amorphous InGaZnO4 of low density (4.75 g/cm³), In atom (bonded to 5 O; 3.12 Å from the defect) at interstitial H (charge +1; as a hydroxyl; nearest metals Zn at 2.3 Å, Zn at 2.4 Å, In at 2.6 Å, Zn at 2.7 Å and Ga at 2.9 Å) by HSE06 on r2SCAN geometries (remark: such values missed their lab check, which had only other elements; a learned potential made the glass) → ¹¹⁵In quadrupole coupling C_Q (eQV_zz/h) 356 MHz